Calculated properties

Compound & Case & Functional & Remark & Activation barrier from reactants adsorbed at infinite separation [eV] \\
\hline
reaction Ru(C2H5)Cp(CO)2* + H* → Ru(C2H5)(CO)2* + CpH* on Ru(10-15) & - & rev-vdW-DF2 & this method missed its lab check; only an estimate, as no saddle converged & 1.73 \\
the reaction Ti(C2H5)(CH3)Cl2* + H* → Ti(CH3)Cl2* + C2H6* on Al-terminated Al3Ti(110) & - & r2SCAN+rVV10//rev-vdW-DF2 & the same calculation in rev-vdW-DF2 missed its lab check & 0.87 \\
the reaction SiH4* + Cl* → SiH3* + HCl* on W(110) & - & optB88-vdW//rev-vdW-DF2 & the same calculation in rev-vdW-DF2 missed its lab check; only an estimate, as no saddle converged & 2.08 \\
surface step CHCHCCH* + O* → CHCCHC* + OH* on the (211) face of iridium & - & optB88-vdW//rev-vdW-DF2 & the same calculation in rev-vdW-DF2 missed its lab check & 1.35 \\
elementary step H2* + Cl* ⟶ HCl* + H* on Cl-precovered Rh(111) at 4.0 Cl per nm² & slab cell with a surface area of 1.01 nm² & RPBE//rev-vdW-DF2 & a stray imaginary mode, so a lower structure may lie near; DFT didn't follow the whole path; the top lies below the separated reactants or products & 0.20 \\
reaction Mo(PhMe)* + O* → Mo(cyclo[C(CH2)CHCHCHCHCH])* + OH* on Mo(110) & - & optB88-vdW//rev-vdW-DF2 & the same calculation in rev-vdW-DF2 missed its lab check; the barrier may be far too high, as the path may not begin at the reactant's lowest pose & 2.01 \\
the reaction Ti(N(CH3)2)2Cl2* + Al(CH3)2* → Ti(N(CH3)2)2Cl* + Al(CH3)2Cl* on Al-terminated γ-TiAl(110) & - & r2SCAN+rVV10//rev-vdW-DF2 & the same calculation in rev-vdW-DF2 missed its lab check; the slab's lower magnetic state isn't used & 0.47 \\
the reaction H2* + Cl* → HCl* + H* on Si-terminated tetragonal MoSi2(112) & - & rev-vdW-DF2 & this method missed its lab check & 1.17 \\
the reaction Ni(tmeda)Cl* + AlH3Cl* → NiH(tmeda)Cl* + AlH2Cl* on Al/Ni-terminated NiAl(110) & tmeda: tetramethylethylenediamine & rev-vdW-DF2 & this method missed its lab check; the path may rise further; only an estimate, as no saddle converged; further bonds break past the saddle & 2.33 \\